Computed values

C [Fd-3m], B on C's site next to Sn on C's site, charge 0, spin 1/2, about C3v symmetry, nucleus: C with 1 B at 1.54 Å, 3 C at 1.54 to 1.55 Å and 1 Sn at 2.56 Å, 1.54 Å from the atom with the most spin, mean of 3 alike | PBEsol on HSE06 geometries | isotropic HFCC for ¹³C: -4.99 MHz | dipolar ¹³C hyperfine coupling constant T (A∥ = a_iso + 2T): 4.28 MHz | atomic spin population (Voronoi partitioning): 0.034 electrons
4H-SiC [P63mc], B on C's site next to S on C's site, 4H polytype, charge 0, spin 1/2, on the hexagonal site of C and the quasi-cubic site of C, about C1 symmetry, nucleus: C with 4 Si at 1.84 to 1.89 Å, 1.84 Å from the atom with the most spin | DD-PBE0 on HSE06 geometries (remark: probably depends on the cell's size) | isotropic HFCC for ¹³C: 37.1 MHz | dipolar ¹³C hyperfine coupling constant T (A∥ = a_iso + 2T): 0.64 MHz | atomic spin population (Voronoi partitioning): 0.026 electrons